Simulation summary

DFT-HSE06 run on complex of added chlorine and a trivalent carbon center (back-bonded to three Si) near the interface in Al2O3-covered 4H-SiC(0001), interface 2 (Al2O3 on the carbon face, (000-1), of 4H-SiC), 1.1 Å into the 4H-SiC (remark: one site in one model; the passivant also bonds to other atoms) finished: M_tot (spin) for charge state 0 = 0.00 Bohr magnetons, shortest bond distance from the Cl atom, to a neighbouring C, charge state 0 = 1.772 Å, IAO atomic charge of Cl for the defect in charge state 0 = 0.26 e
rev-vdW-DF2 run on HCOO on EtCp-precovered Rh(111) (1.9 EtCp/nm²), A = 1.57 nm² finished: q_ads (Bader) = -0.60 e, change in surface work function after adsorption = 0.01 eV, upper end of the adsorbate's harmonic vibrational spectrum = 2889 1/cm
TASK run on interstitial H near the interface of amorphous Al2O3 on monolayer MoS2, 2.4 Å into the amorphous Al2O3 from interface 1, bonded to 1 O at charge +1, bonded to 1 H at charge -1 (remark: one site in one model; a metastable level in HSE06; the defect moves or rebonds away from this site; the same calculation in HSE06 missed its lab check) finished: Fermi level at the 0/-1 charge-state crossover, relative to the monolayer MoS2 VBM = 0.65 eV
DFT-r2SCAN run on amorphous Ga2O3 (a-Ga2O3), O atom (bonded to 3 Ga; 2.96 Å from the defect) at an O vacancy holding two H (charge +2; as one H on metal and a hydroxyl; the missing O was bonded to 3 Ga; nearest metals Ga at 1.8 Å, Ga at 1.9 Å, Ga at 2.3 Å, Ga at 3.0 Å and Ga at 3.7 Å) (remark: such values missed their lab check; a learned potential made the glass) finished: electric quadrupole coupling constant C_Q of the O-17 nucleus = 6.33 MHz, EFG tensor asymmetry = 0.31
PBEsol ΔSCF on r²SCAN+rVV10 geometries run on bare monoclinic-phase HfO2 (001) substrate, surface O atom (bonded to 2 Hf, and to Al of the adsorbate; 0.1 Å below the adsorbate-free surface's top heavy atom; one of 2 alike) beside intact adsorbed AlCl3, areal coverage of 0.95 per square nanometer (remark: its lab check passed, but had no case like this; the surface is metastable, as it has a lower form; at best metastable, as a reacted form is lower) finished: O 1s binding energy (referenced to the vacuum level of the adsorbate-free surface, calibrated to one measured line) = 535.93 eV, O 1s CLS relative to the substrate component = -0.25 eV
r²SCAN on HSE06 geometries run on aluminum nitride, Sc substitutional on Al next to a vacancy on the N sublattice, charge 0, spin 1/2, about Cs symmetry, nucleus: N with 4 Al at 1.87 to 1.89 Å, 3.62 Å from the atom with the most spin, mean of 2 alike finished: ¹⁴N nuclear quadrupole coupling constant = -0.14 MHz, site spin magnetisation (Voronoi-cell integration) = 0.055 electrons
LAK on r²SCAN geometries run on non-crystalline In–Ga–Zn oxide with [In]:[Ga]:[Zn] = 1:1:2, O atom (bonded to 1 Ga and 2 Zn; 2.43 Å from the defect) at interstitial H (charge +1; as a hydroxyl; nearest metals In at 2.7 Å, In at 2.8 Å, Zn at 2.9 Å, Zn at 2.9 Å and Ga at 3.1 Å) (remark: such values missed their lab check; a learned potential made the glass) finished: electric quadrupole coupling constant C_Q of the O-17 nucleus = -4.28 MHz
transition-state theory on RPBE with r²SCAN+rVV10's prefactor run on single rhenium atom on the (110) face of molybdenum (remark: the same calculation in r2SCAN+rVV10 missed its lab check on barriers) finished: single-path hopping rate in the most favourable direction at 25 °C = 0.28 s⁻¹, single-path hopping rate in the most favourable direction at 100 °C = 100 s⁻¹, single-path hopping rate in the most favourable direction at 250 °C = 81000 s⁻¹, single-path hopping rate in the most favourable direction at 400 °C = 3.3e+06 s⁻¹
LAK on r²SCAN geometries run on non-crystalline In–Ga–Zn oxide with [In]:[Ga]:[Zn] = 1:4:1, Ga atom (bonded to 4 O; 2.66 Å from the defect) at an O vacancy holding two H (charge +2; as one H on metal and a hydroxyl; the missing O was bonded to 1 In, 1 Ga and 1 Zn; nearest metals Ga at 2.1 Å, Zn at 2.2 Å, In at 2.7 Å, Ga at 2.8 Å and Zn at 3.1 Å) (remark: such values missed their lab check; a learned potential made the glass) finished: ⁷¹Ga quadrupole coupling constant (C_Q) = 26.6 MHz
r²SCAN+rVV10//rev-vdW-DF2 run on NH3* → NH2* + H* on Ir(211) already carrying 1.8 × 10¹⁴ CH2CHCH2/cm², A = 1.09 nm² (remark: the same calculation in rev-vdW-DF2 missed its lab check on clean surfaces' barriers) finished: intrinsic activation energy of the surface step, from the adsorbed reactant = 0.99 eV, Ea of the reverse step, with the products adsorbed apart as the reference = 1.76 eV, difference in gas-referenced transition-state energy between the covered and clean surfaces (covered − clean) = 0.45 eV
RPBE//r²SCAN+rVV10 run on Ge(100)-(2×1), with one I on each dimer atom, etch step (*Ge)2(*GeI)GeI + HF(g) → (*Ge)2GeIF + *GeHI (HF breaking the Ge-Ge dimer bond), 1.28 nm² cell (remark: r2SCAN+rVV10 missed its lab check on barriers; a lower path may exist) finished: barrier height measured from the adsorbed state = 2.54 eV, transition-state energy relative to the separated reactants = 2.47 eV, activation energy of the reverse reaction = 1.00 eV
HSE06 on r²SCAN geometries run on amorphous indium gallium oxide with an atomic In:Ga ratio of 1:2, H atom (of a hydroxyl; nearest O at 1.034 and 1.45 Å; its O has Ga at 2.06 Å (which has 6 O), Ga at 2.08 Å (4 O), In at 2.23 Å (6 O)) at interstitial H (charge -1; as a hydroxyl; nearest metals In at 2.5 Å, In at 2.5 Å, Ga at 2.5 Å, Ga at 2.6 Å and In at 2.6 Å) (remark: such values missed their lab check, which had only other elements; a learned potential made the glass; metals trap two of the electrons, and in HSE06 such forms are almost never as stable as charge +1) finished: ²H quadrupolar coupling constant (C_Q) = 0.122 MHz, EFG tensor asymmetry = 0.07
r²SCAN+rVV10 run on isolated TiO2(100) slab of 6 cation planes built from the α-PbO2-like Pbcn phase, indexed with a = 4.5 Å, b = 5.5 Å, c = 4.9 Å, coverage of 1 H2O per 27 Å² on each surface (remark: this method missed its lab check) finished: specific surface energy (mean of both faces, relative to the crystal and free H2O at 0 K) = 0.7 J m⁻², average adsorption energy E_ads per H2O molecule, referenced to the clean slab (negative if favourable) = -1.646 eV
RPBE//r²SCAN+rVV10 run on restructured low-cristobalite SiO2(101) carrying NH2, after uptake of 2.5 HF nm⁻², reaction HF(g) → HF(surface, split or whole), cell area 1.63 nm² (remark: not checked against measurements; the surface is metastable, as it has a lower form) finished: coverage-averaged reaction energy, 0 → this coverage = -1.04 eV, interval-averaged reaction energy (coverage from 1.2/nm² to the current coverage) = -1.05 eV
harmonic transition-state theory on RPBE//rev-vdW-DF2 run on dissociation of adsorbed Al(CH3)2Cl2 into Al(CH3)2Cl* and Cl* on Al-terminated Ni2Al3(10-11) finished: log10(kf/s⁻¹) at 200 °C = 9.3, log10(kf/s⁻¹) at 300 °C = 9.8, log10(kf/s⁻¹) at 400 °C = 10.2, log10 of the site-normalized backward rate constant in s⁻¹ at unit coverages, 300 °C = 8.4
r²SCAN on r²SCAN+rVV10 geometries run on clean (110) surface of tungsten, C atom (bonded to 3 C and Ru, and to W of the surface) of intact adsorbed (2,4-dimethylpentadienyl)(ethylcyclopentadienyl)ruthenium, areal coverage of 0.88 per square nanometer (remark: partly dissociated, with a bond stretched by over 18%) finished: ground-state Bader charge of C = -0.16 e, Bader charge on core-ionised C, counting the hole's positive charge = -1.10 e, adsorbate Bader electron gain in the core-hole state (overstates charge transfer) = 0.81